Calculated properties

When the (001) surface of SnS₂ (stannic sulfide) (#227) (thickness t = 10.4 Å) is calculated with HSE06@PBE, the calculated band gap E_g is 1.78 eV. When bulk SnS2 (2H, P-3m1) is measured, the band gap is 2.2 eV (indirect).
We ran HSE06@PBE on the (001) surface of B1 silver monochloride (thickness t = 11.2 Å) and found that its EA is 4.20 eV. In experiments on AgCl (Fm-3m), the electron affinity is 3 eV.